Simulation summary

compound  space group  functional  remark  result
monoclinic Li₃Se₄  C2/m  r2SCAN+D4  -  net magnetization 0.00 μ_B/atom
NdOF  F-43m  HSE06  4f levels left out  theoretical E_gap 6.92 eV